- CrZn3As2Cl2 (#35): PBEsol density of states within about 0.4 eV of the Fermi level 0.232 states/eV per atom, spin polarisation near the Fermi level 82.71 %, largest spin moment on one atom 3.307 μB
- NbSnS2 (#194), Se(S) center, substitution level 1/16: PBE (remark: doubtful) density of states within about 0.4 eV of the Fermi level 0.323 states/eV per atom
- BaSi2 (P6/mmm): PBEsol density of states within about 0.4 eV of the Fermi level 0.528 states/eV per atom
- Hf2Zr2TiN5 (#12), neutral V(Hf) center, 30-atom host supercell: TPSS density of states within about 0.4 eV of the Fermi level 0.263 states/eV per atom
- Pt3NiSiGe3 (#6), Pd(Pt) center (next to 4 Ge, 4 Pt and 2 Si), 16.7% Pd doping: r2SCAN+rVV10 density of states within about 0.4 eV of the Fermi level 0.276 states/eV per atom
- AgCu (P4/nmm), Cd substituting for Cu, 12.5% Cd: r2SCAN (remark: doubtful: the k-mesh, or the interpolation on it, may be too coarse) density of states within about 0.4 eV of the Fermi level 0.259 states/eV per atom
- Si3CGe2 (#156), B(C) center, (0001) biaxial strain ε_∥ = +2.25% (ordered-cell indexing), 1 of 4 sublattice sites: GFN1-xTB (tight binding) density of states within about 0.4 eV of the Fermi level 0.157 states/eV per atom
- PtPd2Bi3 (#167): PBEsol density of states within about 0.4 eV of the Fermi level 0.504 states/eV per atom
- WSTe (#156), neutral Te(i) center, 36-atom host supercell: PBE+D3(BJ) density of states within about 0.4 eV of the Fermi level 0.086 states/eV per atom
- Pt6GaBi (#123): PBE density of states within about 0.4 eV of the Fermi level 0.525 states/eV per atom
- NbSi2 (#153): PBE density of states within about 0.4 eV of the Fermi level 0.327 states/eV per atom
- TaNbN (#157), O(N) center (site 1 of 2), substitution level 1/9: r2SCAN density of states within about 0.4 eV of the Fermi level 0.431 states/eV per atom